We ran LDA (VWN) on Ni2C (space group I4/mcm) (on the lattice of Ni2B) and found that its theoretical band gap is 0.00 eV.